Calculated properties

Co2Si (Pnma), collinear AFM, moments changing sign from one (010) plane to the next by PBE -> theoretical density 7.625 g/cm³, mean nearest-neighbor separation 2.303 angstrom [measured: Co2Si (Pnma): density = 7.28 g/cm³ (273 K)]
BaBiS2F (P4/nmm) by PBE+D3(BJ) -> theoretical density 5.840 g/cm³, mean nearest-neighbor separation 2.631 angstrom, cell length a 4.134 angstrom, c lattice constant 14.29 angstrom, average Ba-site bond length (4 nearest neighbors) 2.623 angstrom
SbVS4 (P-6m2) by PBE+D3(BJ) -> theoretical density 4.327 g/cm³, mean nearest-neighbor separation 2.504 angstrom, cell length a 3.343 angstrom, c lattice constant 11.93 angstrom, average S-site bond length (3 nearest neighbors) 2.504 angstrom
ordered In0.5Sc0.5N (P3m1), P3m1 configuration, 38% heteroatomic pairs by LDA -> theoretical density 5.459 g/cm³, mean nearest-neighbor separation 2.090 angstrom, cell length a 3.519 angstrom, c lattice constant 21.31 angstrom
2H delafossite CuInO2, at 8 GPa by PBE -> theoretical density 6.563 g/cm³, mean nearest-neighbor separation 1.910 angstrom, minimum pair distance r_min around Cu sites 1.825 angstrom
ordered Sc0.6Al0.4N (I4/mmm) by PBEsol -> theoretical density 4.238 g/cm³, mean nearest-neighbor separation 2.042 angstrom, cell length a 3.088 angstrom, c lattice constant 21.28 angstrom, average Al-site bond length (6 nearest neighbors) 2.119 angstrom
CdMgGa4O8 (F-43m), +1% equibiaxial strain in (001) by PBEsol -> theoretical density 5.820 g/cm³, mean nearest-neighbor separation 2.005 angstrom, distance from oxygen to the closest atom in its first coordination shell 1.985 angstrom, longest O–X distance (X = first-shell neighbor) 2.109 angstrom, out-of-plane strain ε_⊥ for the (001) orientation -1.343 %
Ge5C (P-62m) by PBE -> theoretical density 5.393 g/cm³, mean nearest-neighbor separation 2.117 angstrom, cell length a 6.594 angstrom, c lattice constant 6.136 angstrom, average C-site bond length (4 nearest neighbors) 1.946 angstrom